Computed values

formula, theory, remark, result
P4/nmm SmSF(001) on F-43m InP(100), r²SCAN+rVV10, -, interfacial work of separation 0.30 J/m2; minimum atom–atom distance between film and substrate 2.93 Å; interface dipole 0.26 eV
Cu(001) on Ti5Si3(10−10) (Mn5Si3 structure), r²SCAN+rVV10, -, interfacial work of separation 3.84 J/m2; interfacial work of adhesion (bounded above by 2γ of the metal) 3.84 J/m2; contact angle 25 °; metal–substrate distance 1.66 Å
TiN(001) on WC-ended W2C(110) (ζ-Fe2N structure), r²SCAN+rVV10, -, interfacial work of separation 2.64 J/m2; interfacial work of adhesion (bounded above by 2γ of the metal) 2.64 J/m2; contact angle 61 °; metal–substrate distance 1.99 Å
BP (110) (F4̄3m)/HoAuSn (110) (F4̄3m) interface, r²SCAN+rVV10, -, interfacial work of separation 1.87 J/m2; minimum atom–atom distance between film and substrate 2.42 Å; interface dipole 1.20 eV
MgPSe₃ (0001) (R3̄)/MoS₂ (0001) (R3m) interface, r²SCAN+rVV10, -, interfacial work of separation 0.28 J/m2; minimum atom–atom distance between film and substrate 3.52 Å; interface dipole -0.06 eV
TiNb₃O₆ (112̄0) (R3̄)/PbTe (100) (Fm3̄m) interface, r²SCAN+rVV10, -, interfacial work of separation 0.54 J/m2; minimum atom–atom distance between film and substrate 2.40 Å; interface dipole 0.00 eV
Si₃N₄ (101̄0) (P6₃/m)/Bi₂Te₂Se (0001) (R3̄m) interface, r²SCAN+rVV10, -, interfacial work of separation 0.68 J/m2; minimum atom–atom distance between film and substrate 2.19 Å; interface dipole 1.22 eV
P-3m1 La2O3(0001) on P4/nmm PbClF(001), r²SCAN+rVV10, -, interfacial work of separation 0.46 J/m2; minimum atom–atom distance between film and substrate 2.30 Å; interface dipole -1.37 eV
Ir(001) on Si3N4(10−10) (β-silicon nitride structure), r²SCAN+rVV10, this method failed its lab check, interfacial work of separation 3.07 J/m2; interfacial work of adhesion (bounded above by 2γ of the metal) 3.07 J/m2; contact angle 98 °
Ti₃O (101̄0) (P3̄1c)/Nb₃B₄ (001) (Immm) interface, r²SCAN+rVV10, -, interfacial work of separation 3.88 J/m2; minimum atom–atom distance between film and substrate 2.15 Å; Φ(Ti₃O) − Φ(Nb₃B₄) -0.90 eV
TaN (100) (Fm3̄m)/WN (101̄0) (P6̄m2) interface, r²SCAN+rVV10, -, interfacial work of separation 3.00 J/m2; minimum atom–atom distance between film and substrate 2.05 Å; Φ(TaN) − Φ(WN) -2.24 eV
FeGa₃ (101) (P4₂/mnm)/TiO₂ (100) (P4₂/mnm) interface, r²SCAN+rVV10, -, interfacial work of separation 1.08 J/m2; minimum atom–atom distance between film and substrate 1.91 Å; interface dipole -1.14 eV
As₂Te₃ (100) (C2/m)/SnF₄ (001) (I4/mmm) interface, r²SCAN+rVV10, -, interfacial work of separation 0.22 J/m2; minimum atom–atom distance between film and substrate 3.06 Å; interface dipole -2.12 eV
Ti₃B₄ (001) (Immm)/GeSe (100) (Pnma) interface, r²SCAN+rVV10, this method failed a lab check: work of separation, interfacial work of separation 1.97 J/m2
NbN (100) (Fm3̄m)/AgYTe₂ (001) (P4̄2₁m) interface, r²SCAN+rVV10, this method failed a lab check: work of separation, interfacial work of separation 0.97 J/m2
VN (100) (Fm3̄m)/PtIn₂ (110) (Fm3̄m) interface, r²SCAN+rVV10, -, interfacial work of separation 1.16 J/m2; minimum atom–atom distance between film and substrate 2.32 Å; Φ(VN) − Φ(PtIn₂) -0.86 eV
Al₅C₃N (0001) (P6₃/mmc)/BP (111)B (F4̄3m) interface, r²SCAN+rVV10, -, interfacial work of separation 3.06 J/m2; minimum atom–atom distance between film and substrate 1.65 Å; interface dipole -2.73 eV
Sb (0001)/YB₆ (111), r²SCAN+rVV10, -, interfacial work of separation 0.52 J/m2; interfacial work of adhesion (bounded above by 2γ of the metal) 0.52 J/m2; contact angle 42 °; metal–substrate distance 2.36 Å
ZnF₂ (101) (P4₂/mnm)/Bi₂O₂Se (112) (I4/mmm) interface, r²SCAN+rVV10, -, interfacial work of separation 0.39 J/m2; minimum atom–atom distance between film and substrate 2.53 Å; interface dipole 1.02 eV
YSi₂ (112̄0) (P6/mmm)/AgInS₂ (101) (I4̄2d) interface, r²SCAN+rVV10, this method failed a lab check: work of separation, interfacial work of separation 0.91 J/m2
P42/nmc ZrO2(101) on C2/m AlNbO4(001), r²SCAN+rVV10, -, interfacial work of separation 1.71 J/m2; minimum atom–atom distance between film and substrate 2.02 Å; interface dipole -0.14 eV
Dy₂O₃ (110) (Ia3̄)/InSe (0001) (P6₃/mmc) interface, r²SCAN+rVV10, -, interfacial work of separation 0.40 J/m2; minimum atom–atom distance between film and substrate 2.83 Å; interface dipole -0.32 eV
Ca (110) (Fm3̄m)/Hf (101̄1) (P6₃/mmc) interface, r²SCAN+rVV10, -, interfacial work of separation 1.82 J/m2; minimum atom–atom distance between film and substrate 3.16 Å; Φ(Ca) − Φ(Hf) -1.10 eV
ZrTe (101̄1) (P6̄m2)/YPt₃ (111) (Pm3̄m) interface, r²SCAN+rVV10, -, interfacial work of separation 3.35 J/m2; minimum atom–atom distance between film and substrate 2.50 Å; Φ(ZrTe) − Φ(YPt₃) -1.19 eV